First-principles data

1. 4H-SiC (P63mc), B on Si's site next to a vacancy of C, 4H polytype, charge -1, on the C site with 4 Si at 1.88 to 1.90 Å and the Si site with 4 C at 1.88 to 1.89 Å, atom: Si with 3 C at 1.88 to 1.94 Å, 1.9 Å from the defect: DFT (r2SCAN) (remark: the vacancy's electrons may be shared out unevenly) net Bader charge on Si in the ground state 1.74 e, change in Si Bader charge relative to the perfect crystal -0.99 e